Computed values

[r²SCAN] SrSn5Te6 (space group C2/m), (010) surface, 20.2 Å film: mean distance to the nearest neighbour = 3.069 Å, distance between the film's outermost nuclei = 18.45 Å, shortest distance between two atoms = 2.929 Å
[HSE] CoI2O6 (space group #4), (100) slab, d_slab = 10.8 Å: mean distance to the nearest neighbour = 1.825 Å, distance between the film's outermost nuclei = 11.08 Å, shortest distance between two atoms = 1.763 Å
[HSE] Mg5S4Se (space group #139), (100) slab, d_slab = 7.4 Å: mean distance to the nearest neighbour = 2.471 Å, distance between the film's outermost nuclei = 6.256 Å, shortest distance between two atoms = 2.422 Å
[HSE] AlFrPo2 (space group #15), (100) slab, d_slab = 11.2 Å: mean distance to the nearest neighbour = 3.005 Å, distance between the film's outermost nuclei = 10.75 Å, shortest distance between two atoms = 2.691 Å
[r²SCAN] Mg3Bi2 (magnesium bismuthide) (space group #167), (0001) slab, d_slab = 11.5 Å: mean distance to the nearest neighbour = 2.874 Å, distance between the film's outermost nuclei = 11.60 Å, shortest distance between two atoms = 2.791 Å
[r²SCAN] BFeIr (space group #43), (010) slab, d_slab = 9.7 Å: mean distance to the nearest neighbour = 2.093 Å, distance between the film's outermost nuclei = 8.795 Å, shortest distance between two atoms = 2.010 Å
[r²SCAN] In3Al2P5 (space group C2/m), (010) surface, 3.7 Å film: mean distance to the nearest neighbour = 2.389 Å, distance between the film's outermost nuclei = 2.427 Å, shortest distance between two atoms = 2.299 Å
[r²SCAN] Br6KNaTe (space group #149), (11-20) slab, d_slab = 11.0 Å: mean distance to the nearest neighbour = 2.749 Å, distance between the film's outermost nuclei = 11.31 Å, shortest distance between two atoms = 2.534 Å